First-principles data

Q: What does DFT (r2SCAN) give for an O atom (bonded to 3 In and 1 Zn; 3.22 Å from the defect) at an O vacancy with one H 2.3 Å away (charge -1; as H on metal; the missing O was bonded to 1 In and 3 Zn; the metals nearest to the vacant site are In at 1.5 Å, Zn at 1.7 Å, Zn at 1.9 Å, Zn at 2.4 Å and Zn at 3.4 Å) in amorphous ternary oxide containing indium and zinc in a mole ratio of 1 to 1 (remark: such values missed their lab check; a learned potential made the glass; it may ionize in a larger cell; metals trap two of the electrons, and in HSE06 such forms are almost never as stable as charge +1)?
A: The quadrupole coupling C_Q of ¹⁷O is 2.76 MHz and the field-gradient asymmetry η is 0.28.

Task: estimate the PBEsol on HSE06 geometries result for Ta on Hf's site next to interstitial N in monoclinic HfO2 (P21/c) (charge +1, spin 1/2, about C1 symmetry, nucleus: Ta with 7 O at 2.00 to 2.27 Å and 1 N at 2.10 Å, part of the defect, 2.1 Å from the atom with the most spin) (remark: transition-metal guests' couplings missed their lab check; this charge is never the stable one; the isotropic part lacks core polarization).
Answer: axial ¹⁸¹Ta hyperfine coupling b (A∥ = a + 2b) 1.56 MHz

Task: estimate the HSE06 on r²SCAN geometries result for an O atom (neighbours Zn at 1.89 Å (which has 4 O), Zn at 1.96 Å (3 O), Zn at 1.99 Å (4 O), In at 2.44 Å (6 O); 3.7 Å from the defect) at an O vacancy holding one H (charge 0; as H on metal; the missing O was bonded to 1 In and 3 Zn; nearest metals Zn at 2.0 Å, Zn at 2.3 Å, Zn at 2.3 Å, In at 2.4 Å and Zn at 2.7 Å) in amorphous ternary oxide containing indium and zinc in a mole ratio of 1 to 2 (remark: not checked against measurements; a learned potential made the glass; it may ionize in a larger cell; this form is never the stable one in HSE06).
Answer: isotropic ¹⁷O hyperfine coupling -66.9 MHz, principal ¹⁷O hyperfine value (smallest in size) -52.8 MHz, principal ¹⁷O hyperfine value (middle in size) -53.1 MHz and principal ¹⁷O hyperfine value (largest in size) -94.8 MHz

Q: What does rev-vdW-DF2//r²SCAN+rVV10 give for the etch step (*Ge)(*Si)(*SiCl)GeCl + H(g) → (*Ge)(*SiCl)GeHCl + *Si• (H• breaking the Ge-Si back bond, from the Ge side) on (2×1)-reconstructed Si$_{0.5}$Ge$_{0.5}$(100) surface with each dimer atom terminated by one chlorine atom (at a site with one Ge that starts bonded to Cl at 2.16, Si at 2.41, Si at 2.47 and Ge at 2.44 Å, whose 2.41 Å bond breaks, 1.22 nm² cell) (remark: not checked against measurements; one random arrangement of the alloy; other bonds change too)?
A: The reaction energy (from the separated reactants to the product) is -1.07 eV.

Q: What does LC-ωPBE give for a Si dangling bond (backed by two Si and one Ge, a centre of the Pb family) near the interface of SiO2 on Si0.5Ge0.5(001) strained to Si (0.9 Å into the Si0.5Ge0.5 from interface 1, total charge 0, reaction: Si• + NH3 → Si-NH2 + H) (remark: one path at one site in one model; the bonds that change differ from those named; the released atom ends up bonded, not free; may include a change elsewhere in the stack; the products have a lower arrangement; not checked against measurements)?
A: The reverse barrier is 0.86 eV.

Q: What does r²SCAN+rVV10//rev-vdW-DF2 give for the reaction 1/2 [Cu(iPr-amd)]2(g) + 7/6 AlI3(g) → Cu(s) + 7/6 AlI(g) + CH3CH(CH3)NCHCH3(g) + 2/3 CH2CCH2(g) + HCN(g) + 7/3 HI(g) (iPr-amd: N,N'-diisopropylacetamidinate) (remark: this method missed its lab check, putting depositions too far uphill)?
A: The electronic reaction energy is 8.06 eV, the reaction free energy with each gas at 1 bar (200 °C) is 4.07 eV, the reaction free energy with each gas at 1 bar (300 °C) is 3.35 eV and the reaction free energy with each gas at 1 bar (400 °C) is 2.64 eV.

Task: estimate the HISS result for O vacancy decorated with 2 F atoms near the amorphous La$_2$O$_3$/amorphous SiO$_2$ interface (0.5 angstroms inside the La$_2$O$_3$ (amorphous) from interface 1) (remark: one site in one model; not checked against measurements).
Answer: passivation reaction energy (negative if exothermic) exchanging atoms with F2 molecules (Fermi level at mid-gap of amorphous La2O3) -10.71 eV and passivation reaction energy (negative if exothermic) from 2 HF, releasing H2 (Fermi level at mid-gap of amorphous La2O3) -4.63 eV

Q: What does optB88-vdW on rev-vdW-DF2 geometries give for an ordered monolayer of the thiol C6HF5S (R-SH → RS* + ½ H2, R = pentafluorophenyl) on bare RuAl(110) (remark: not checked against measurements; r2SCAN+rVV10's magnetism here may be an artefact; a small difference, which magnifies errors; at one density or more, a packing with broken molecules is lower, so the layer may not last)?
A: The reaction energy per added molecule (on going from 2.66 to 3.19 per nm², negative if favourable) is -2.1 eV and the reaction energy per added molecule (on going from 3.19 to 3.99 per nm², negative if favourable) is -2.1 eV.

Q: What does r²SCAN+rVV10 give for a short-circuited VN(111)/ZnO(0001)/VN(111) capacitor with a wurtzite film and V-terminated electrodes (8 cation planes thick, rock-salt VN strained to fit the film, single domain, planes counted from the interface that the polarization points away from) (remark: not checked against measurements; an electrode reconstructed; an interface reacted)?
A: The mean cation Bader charge in cation plane 7 is 0.96 e and the mean cation Bader charge in cation plane 8 is 0.20 e.

Task: estimate the PBE0-D3(BJ)/SMD//B3LYP-D4 result for the aqueous cleavage of the Si-Br bond of Si(SiH3)3-Br (a cluster model of silicon after a halogen's etch) by water (4 further explicit waters, in pure water, an alternative to the lowest path found, direct path with no adduct) (remark: this method missed its lab check; rough, as a constrained structure stands in for a saddle).
Answer: Gibbs energy barrier at 25 °C (largest rise from the reactants or any minimum reached first) 41.1 kJ/mol

Q: What does hybrid DFT (HSE06) give for Hf on Zr's site next to Y on Zr's site in monoclinic ZrO2 (P21/c) (charge +1, spin 1, about C1 symmetry, nucleus: O with 2 Zr at 2.18 to 2.20 Å and 1 Y at 2.37 Å, with the most spin)?
A: The isotropic ¹⁷O hyperfine coupling a is -21.7 MHz, the axial ¹⁷O hyperfine coupling b (A∥ = a + 2b) is -61.2 MHz, the quadrupole coupling eQVzz/h of ¹⁷O is -14.7 MHz, the field-gradient asymmetry η is 0.27, the net spin on the atom (in its Voronoi cell) is 0.828 electrons and the net s spin on the atom (in its PAW sphere) is 0.011 electrons.

Q: What does DFT (r2SCAN) give for Ru solute in Ag (metallic silver) (Fm$\bar{3}$m) (remark: this method missed its lab check on differences between solutes)?
A: The equilibrium activation energy of diffusion by vacancies, from its most stable site is 1.91 eV.